Calculated properties

Within optB86b-vdW, Ca3SnSe4 (space group P4/mmm) is found to have a ρ of 4.40 g/cm^3 and a decomposition energy (negative if stable) of 11 meV per atom.